Computed values

SiC (P63mc), Ta on Si's site at the C core of the Frank partial of vacancy type, 4H polytype, Burgers vector 1/4[0001], line along ⟨11-20⟩, fault plane (0001), lowest core structure found, one defect per 12.3 Å of line / HSE06 on r²SCAN geometries (remark: not checked against measurements) / equilibrium charge state q at the dislocation core for EF = E_VBM + Eg/2 1 e / most stable charge state in the bulk with the Fermi level at mid-gap 1 e / ε(+1/0) − E_VBM,bulk at the core 1.85 eV / ε(0/-1) − E_VBM,bulk at the core 2.18 eV / ε(+1/0) − E_VBM in the bulk 2.51 eV / ε(0/-1) − E_VBM in the bulk 3.13 eV
cubic Si (Fd-3m), 90° Shockley partial dislocation with an Au interstitial, Burgers vector 1/6⟨112⟩, line along ⟨110⟩, glide plane (111), core structure: glide set, with the single-period reconstruction, one defect per 15.4 Å of line / HSE06 on r²SCAN geometries (remark: not checked against measurements) / equilibrium charge state q at the dislocation core for EF = E_VBM + Eg/2 1 e / most stable charge state in the bulk with the Fermi level at mid-gap 1 e / ε(+1/-1) − E_VBM,bulk at the core 0.66 eV / ε(+1/-1) − E_VBM in the bulk 0.95 eV